Simulation summary

TlPd₂TiO₅ [Cmmm, no. 65] by r2SCAN => density 7.83 g/cm³, energy above competing phases 105 meV/atom, cohesive energy 4.74 eV/atom, states at Fermi level 0.21 per eV per atom